Simulation summary

AuNi$_{8}$La$_{3}$ (Cm), neutral La-site vacancy (next to 3 Au, 1 La and 12 Ni), 36-atom host supercell, chemical potentials taken from the elemental phases; DFT-PBEsol (remark: doubtful: a label or description may not fit the structure that was computed); E$_{f}$: 1.63 eV
cobalt monoxide (CoO) (P6$_{3}$mc); DFT-r2SCAN (remark: not the ground state); magnetization M: 1.50 μB per atom